Calculated properties

PET-OMAD-S (machine-learned potential) run on Ga5AlN6 (space group P3m1), C substituting for N (site 2 of 6), 1 in 24 finished: energy of substitution = 3.2 eV
DFT (PBEsol) run on CrB-type CaSi (space group Cmcm), Sb substituting for Si, 6.25% Sb (remark: doubtful: the average over energy may be far from the value at the Fermi level itself, and can even change the other way) finished: mean density of states in a window of roughly ±0.4 eV centred on E_F = 0.447 states/eV per atom
r2SCAN meta-GGA run on Li2La2In11Ga (space group Fmm2) finished: mean density of states in a window of roughly ±0.4 eV centred on E_F = 0.434 states/eV per atom, E_mix (ref. LiLaIn6 and LiLaGa6, both P4/mmm) = 8.873 meV/atom
DFT-LDA run on Cd6SSe3Te2 (space group P3m1) (remark: doubtful: it includes the strain energy of another functional's geometry) finished: formation energy from the elements = -0.5 eV/atom
DFT (PBEsol) run on Sc4In2AlGaN8 (space group Fmm2) finished: formation energy from the elements = -1.1 eV/atom
HSE06@PBE run on Cs4RbF5 (space group C2/m), (010) face, 4.3 Å film finished: computed min. direct gap = 6.247 eV
PET-OMat-S (machine-learned potential) run on SiGe5N8 (space group Pm) finished: V/N = 12 Å3/atom
DFT (PBEsol) run on Ga, thin (0001)-oriented layer, about 12 Å thick finished: length of lattice vector a = 7.021 angstrom, avg. NN distance r_NN = 2.630 angstrom, geometric thickness (center to center of the outermost atoms) = 10.53 angstrom
optB86b-vdW run on NiCu (space group P-6m2), (11-20) face, 8.6 Å film finished: computed band gap E_g = 0.0 eV
DFT (PBE) run on TiRuSi, thin (001)-oriented layer, about 7 Å thick (on the ordered crystal's own axes), with Pt for the outermost Si finished: work function = 4.3 eV
GFN1-xTB (tight binding) run on HfZrMo2S8 (space group Pm) (remark: doubtful: it relaxed to a cell whose proportions differ from the given one's by over 8%) finished: Hill-averaged shear modulus G_H = 19.72 GPa, E_VRH = 52.38 GPa, highest Γ-point phonon frequency of the simulation cell = 364.2 cm^-1, ν_H = 0.328
DFT (PBEsol) run on NbMoCN (space group P3m1), P substituting for C, 1 in 9 finished: energy of substitution = 0.3 eV
DFT (PBE) run on rutile TiO2 (space group P42/mnm), N substituting for O, 1 in 16 finished: cell spin magnetic moment = 1 μB, maximum local spin moment = 0.531 μB
DFT-LDA run on ZnSiSb2 (space group P3m1), (11-20) surface, 8.6 Å film finished: surface energy per unit area = 0.5 J m-2
SevenNet-0 (machine-learned potential) run on YTh3P8 (space group Pm), Cl substituting for P (site 7 of 8), 1 in 16 finished: energy of substitution = -2.0 eV
DFT-LDA run on Sb4Se3Te3 (space group Pm) (remark: doubtful: the gap is so narrow that the bands may be inverted) finished: average electron effective mass = 0.29 m_0
MS2 run on Hf2ZrTi2N5 (space group Imm2) finished: mean density of states in a window of roughly ±0.4 eV centred on E_F = 0.387 states/eV per atom
rigid-ion Morse (force field) run on ZrTiO4 (space group Pmma) finished: V/N = 13 Å3/atom
DFT (PBE) run on LaBi, thin (001)-oriented layer, about 10 Å thick, with Y for the outermost La finished: work function = 3.9 eV
DFT (PBEsol) run on PdTa2Se5, neutral antisite Pd on the Se sublattice (next to 2 Pd and 2 Ta) in a sheet, 32-atom cell finished: geometric thickness (center to center of the outermost atoms) = 4.862 angstrom, average outward displacement of the defect's nearest neighbors = 0.088 angstrom, displacement d_max of the most displaced host atom = 0.183 angstrom
PET-OMat-S (machine-learned potential) run on InGaAsSb (space group P3m1) finished: V/N = 30 Å3/atom
SevenNet-0 (machine-learned potential) run on InAlSb2 (space group R3m), (11-20) surface, 4.4 Å film finished: surface energy per unit area = 0.3 J m-2
DFT (PBE) run on ScBi2AlO6 (space group R3), Sn substituting for Bi (site 1 of 2), 1 in 6 finished: computed highest occupied to lowest unoccupied eigenvalue gap = 0.000 eV
DFT-LDA run on V3CN2 (space group P-3m1), neutral vanadium vacancy (next to 6 N), 24-atom cell finished: mean density of states in a window of roughly ±0.4 eV centred on E_F = 0.639 states/eV per atom